Computed values

Calculations on a Zn atom (bonded to 3 O; 3.54 Å from the defect) at an O vacancy with one H 4.0 Å away (charge -1; as H on metal; the missing O was bonded to 4 Zn; the metals nearest to the vacant site are In at 1.9 Å, Zn at 2.0 Å, Zn at 2.0 Å, Zn at 2.0 Å and In at 3.2 Å) in indium zinc oxide (amorphous, 1 In per 5 Zn) with LAK on r2SCAN geometries (remark: such values missed their lab check; a learned potential made the glass; it may ionize in a larger cell; metals trap two of the electrons, and in HSE06 such forms are almost never as stable as charge +1) yield a nuclear quadrupole coupling constant C_Q of ⁶⁷Zn of 51.1 MHz.

Calculations on the reaction NiCp(NO)* → Ni(NO)* + (Cp)* on Si-terminated NiSi2(111) precovered with 15.6 Ni per nm² (1.15 nm² cell) with RPBE//rev-vdW-DF2 (remark: the surface itself rearranges; the clean surface was searched harder than the layer; it binds differently on the clean surface) yield a change in transition-state energy from the clean surface, with both energies relative to the gas of -0.19 eV.

Calculations on Ta_Ti-doped TiO₂ anatase (I41/amd) at 3.12% Ti-site occupancy (9.1×10^20 cm^-3) (periodic array of neutral dopants, at the undoped r2SCAN lattice, no spin-orbit coupling) with r2SCAN meta-GGA (remark: the same calculation in HSE06 missed its lab check) yield a calculated doping-induced band gap change between the host-like band edges of 0.068 eV.

Calculations on the reaction C5H5* + H* → CpH (ligand's removal by adsorbed hydrogen; following CpH → C5H5* + H*) on clean copper (111) surface (0.88 nm² cell) with rev-vdW-DF2//r2SCAN+rVV10 (remark: not checked against measurements) yield a reaction energy to the separated products of 0.94 eV, an E_rxn, adsorbed final state, no desorption of 0.39 eV and a ΔE_des of the gaseous product of 0.54 eV.

Calculations on an unsupported (112) film with a thickness of 0.66 nm, made of niobium phosphide (NbP) in No. 109 (6 atomic layers, unlike faces with the top one Nb-terminated, with 3.4 O atoms/nm² adsorbed in an ordered layer on the top face, 300 K, current along [1-10]) with RPBE on rescaled r2SCAN geometries (remark: not checked against measurements) yield a ballistic conductance per unit width for a Fermi level shift of -0.2 eV of 1.80 G₀/nm, a ballistic conductance per unit width for a Fermi level shift of -0.1 eV of 1.82 G₀/nm, a ballistic conductance per unit width for a Fermi level shift of +0.1 eV of 2.06 G₀/nm and a ballistic conductance per unit width for a Fermi level shift of +0.2 eV of 2.60 G₀/nm.

With r2SCAN ΔSCF on HSE06 geometries, we obtain for an In atom (bonded to 5 O at 2.04 to 2.34 Å; 2.9 Å from the defect's centre; 3.6 Å into the amorphous InGa3Zn2O8 from the interface) at C on O's site with added H (charge +7; 2.9 Å into the amorphous InGa3Zn2O8 from the interface) in a stack of a-HfO₂/a-InGa₃Zn₂O₈ stack (remark: atoms' shifts narrowly missed their lab check; one small model of the interface; includes a wider rearrangement of the stack; an unsure alignment; atoms move off their sites) an In 3d chemical shift from the average binding energy in the bulk-like region of the amorphous InGa₃Zn₂O₈ in the absence of the defect of 0.68 eV.

Calculations on Osᵢ diffusion in molybdenum nitride (MoN) in No. 62 (axes b < c < a) with r2SCAN meta-GGA yield a q_Bader(Os) at the transition state of -0.04 e, an Os magnetic moment at the saddle point of 0 μB, a relaxation volume at the saddle point of 24.8 Å3, a minimum Os-N distance at the transition state of 1.83 Å and a minimum Os-Mo distance at the transition state of 2.24 Å.

Calculations on the elementary step Co(PF₃)₄* → Co(PF₃)₃* + PF₃* on CoSi₂(110) with mixed Co/Si termination with rev-vdW-DF2 (remark: this method missed its lab check) yield a forward barrier E_a,fwd, referenced to the adsorbed reactant of 0.36 eV.

Calculations on a Fe dopant on a Ga site (Fe(Ga)) in β-Ga₂O₃ (octahedral Ga site, charge +1, 2 unpaired electrons, no free-carrier scattering, 1e20 defects/cm³) with HSE06 (partly with r2SCAN force constants) + T-matrix and Boltzmann transport (remark: the same calculation in r2SCAN missed its lab check on dopants that give free carriers; the defect's scattering is probably a little low; leaves out scattering by the defect's spin or reorientation; the change in the bonds probably reaches beyond the atoms calculated) yield an average phonon-defect scattering rate at 1.5 THz due to force-constant changes only of 0.41 ns⁻¹, an average phonon-defect scattering rate at 2 THz due to force-constant changes only of 2.2 ns⁻¹, an average phonon-defect scattering rate at 3 THz due to force-constant changes only of 7.8 ns⁻¹, an average phonon-defect scattering rate at 4 THz due to force-constant changes only of 33 ns⁻¹ and an average phonon-defect scattering rate at 6 THz due to force-constant changes only of 37 ns⁻¹.

Calculations on polar orthorhombic (Pca21) HfO₂ with Ca on 6.25% of the cation sites and compensating vacancies on 3.12% of the O sites ((001) film at 0% biaxial strain, one quasi-random Hf30Ca2O62 cell, lowest unconstrained path found for polarization reversal in 32 formula units) with r2SCAN meta-GGA (remark: not checked against measurements; the path passes a structure below both polar states) yield a ferroelectric switching energy barrier of 30.4 meV per formula unit.

Calculations on gaseous Al(OMe)2 (name: dimethoxoaluminium) with G0W0@ωB97X-D3(BJ)//ωB97X-D3(BJ) (remark: not checked against measurements) yield an ionisation energy of occupied level 1, counted from the highest, degenerate levels grouped of 8.4 eV, an ionisation energy of occupied level 2, counted from the highest, degenerate levels grouped of 10.6 eV, an ionisation energy of occupied level 3, counted from the highest, degenerate levels grouped of 11.1 eV, an ionisation energy of occupied level 4, counted from the highest, degenerate levels grouped of 11.5 eV, an ionisation energy of occupied level 5, counted from the highest, degenerate levels grouped of 15.1 eV and an ionisation energy of occupied level 6, counted from the highest, degenerate levels grouped of 15.3 eV.

With optB88-vdW//rev-vdW-DF2, we obtain for H₂ on I-precovered Mo(110) (6.2 I/nm²) (1.12 nm² cell) (remark: the same calculation in rev-vdW-DF2 missed its lab check on clean surfaces) a chemisorption or physisorption energy (negative if bound) of -0.12 eV.